[rev-vdW-DF2//r2SCAN+rVV10] PbF2 (β polymorph), (111) surface, reaction Pb(CH3)* + F* + CH4(g) → Pb(CH3)2* + HF(g) at a top Pb atom (originally bonded to 7 F), in-plane supercell area: 1.35 nm2 (remark: not checked against measurements; may include a rearrangement of the surface): ΔE_uptake of the ligand = 1.82 eV
[HSE06-D3(BJ)//r2SCAN+rVV10] δ-ZnCl2 cut to expose its (100) plane, reaction Zn(py)* + pyridine(g) → Zn(py)2* (py = pyridine) at a top Zn atom (originally bonded to 4 Cl), in-plane supercell area: 1.82 nm2 (remark: not checked against measurements): ΔE_uptake of the ligand = -0.83 eV
[RPBE//r2SCAN+rVV10] (111)-oriented SrF2 surface, reaction SrI* + F* + SiI4(g) → SrI2* + SiFI3(g) at a top Sr atom (originally bonded to 7 F), in-plane supercell area: 1.29 nm2 (remark: not checked against measurements; a state may be metastable): ΔE_uptake of the ligand = -0.22 eV
[r2SCAN+rVV10] fluorinated monoclinic HfO2(-111), with 18.3 F per nm², reaction Hf(SCH3)2* + F* + CH3SH(g) → Hf(SCH3)3* + HF(g) at a top Hf atom (originally bonded to 6 F; already out on the surface, 6.3 Å from its lattice site), in a rebuilt form of the surface, 1.31 nm² cell (remark: not checked against measurements; includes a rearrangement of the surface; the surface has many rebuilt forms, and lower ones may exist; the surface is metastable, as it has a lower form): ΔE_uptake of the ligand = 0.83 eV